Calculated properties

| compound | space group | case | method | remark | ⁹¹Zr principal hyperfine coupling constant of smallest magnitude [MHz] | ⁹¹Zr hyperfine interaction tensor eigenvalue of second-largest magnitude [MHz] | A(⁹¹Zr) principal value (largest in magnitude) [MHz] |
|---|---|---|---|---|---|---|---|
| monoclinic ZrO2 | P21/c | F on O's site next to Y on Zr's site, charge -1, spin 1/2, on the O site with 3 Zr at a mean 2.09 Å, about C1 symmetry, nucleus: Zr with 7 O at 2.06 to 2.25 Å, 3.4 Å from the atom with the most spin | HSE06 | hardly checked against measurements for such a metal; much of the isotropic part may be the PAW potential's error; the isotropic part is numerically unsure by about 3 MHz; the orbital term is left out, and may be large; the isotropic part lacks core polarization | -3.67 | -7.04 | -7.46 |